Computed values

When ZnNi4U (space group F-43m, No. 216) ((001) plane strained biaxially by +2.4%) is calculated with LDA+SOC, the V/N is 12.8 Å³ per atom.